Calculated properties

isolated Mn adatom at the B-type step (triangular microfacet) on Ir(111) / transition-state theory on r2SCAN+rVV10 (remark: this method missed its lab check on barriers; the prefactor is assumed, and may be tenfold off) / rate constant k(25 °C) per path for descent of the step by the exchange mechanism 0.00014 s⁻¹ / rate constant k(100 °C) per path for descent of the step by the exchange mechanism 0.25 s⁻¹ / rate constant k(250 °C) per path for descent of the step by the exchange mechanism 1300 s⁻¹ / rate constant k(400 °C) per path for descent of the step by the exchange mechanism 150000 s⁻¹
Mo monomer at an A step (square microfacet) on Ag(111) / transition-state theory on r2SCAN+rVV10 (remark: this method missed its lab check on barriers; the adatom is metastable, as it's lower once it enters or rearranges the surface; the prefactor is assumed, and may be tenfold off) / rate constant k(25 °C) per path for descent of the step by the exchange mechanism 3e+07 s⁻¹ / rate constant k(100 °C) per path for descent of the step by the exchange mechanism 2.5e+08 s⁻¹ / rate constant k(250 °C) per path for descent of the step by the exchange mechanism 2.8e+09 s⁻¹ / rate constant k(400 °C) per path for descent of the step by the exchange mechanism 1.1e+10 s⁻¹
a single Pt adatom at an A step (with a square microfacet) of Ru(0001) / transition-state theory on r2SCAN+rVV10 with PBEsol's prefactor (remark: this method missed its lab check on barriers; the slab's magnetism may be an artefact; the prefactor is assumed, and may be tenfold off) / rate constant k(25 °C) per path for descent of the step by the exchange mechanism 3.4 s⁻¹ / rate constant k(100 °C) per path for descent of the step by the exchange mechanism 780 s⁻¹ / rate constant k(250 °C) per path for descent of the step by the exchange mechanism 390000 s⁻¹ / rate constant k(400 °C) per path for descent of the step by the exchange mechanism 1.2e+07 s⁻¹
a single Rh adatom at a close-packed step of Au(100) / transition-state theory on PBEsol with r2SCAN+rVV10's prefactor (remark: the same calculation in r2SCAN+rVV10 missed its lab check on barriers; a lower route may have been missed; the adatom is metastable, as it's lower once it enters or rearranges the surface; functionals disagree on its spin; the prefactor is assumed, and may be tenfold off) / rate constant k(25 °C) per path for descent of the step by the exchange mechanism 140000 s⁻¹ / rate constant k(100 °C) per path for descent of the step by the exchange mechanism 4.5e+06 s⁻¹ / rate constant k(250 °C) per path for descent of the step by the exchange mechanism 2.3e+08 s⁻¹ / rate constant k(400 °C) per path for descent of the step by the exchange mechanism 2e+09 s⁻¹
Pt monomer at an A step (square microfacet) on Cu(111) / transition-state theory on PBEsol with r2SCAN+rVV10's prefactor (remark: the same calculation in r2SCAN+rVV10 missed its lab check on barriers; the adatom is metastable, as it's lower once it enters or rearranges the surface; the prefactor is assumed, and may be tenfold off) / rate constant k(25 °C) per path for descent of the step by the exchange mechanism 1.1e+10 s⁻¹ / rate constant k(100 °C) per path for descent of the step by the exchange mechanism 2.9e+10 s⁻¹
Mn monomer at an A step (square microfacet) on Pt(111) / transition-state theory on r2SCAN+rVV10 with PBEsol's prefactor (remark: this method missed its lab check on barriers; the slab's magnetism may be an artefact; the prefactor is assumed, and may be tenfold off) / rate constant k(25 °C) per path for descent of the step by the exchange mechanism 17000 s⁻¹ / rate constant k(100 °C) per path for descent of the step by the exchange mechanism 740000 s⁻¹ / rate constant k(250 °C) per path for descent of the step by the exchange mechanism 5.5e+07 s⁻¹ / rate constant k(400 °C) per path for descent of the step by the exchange mechanism 6e+08 s⁻¹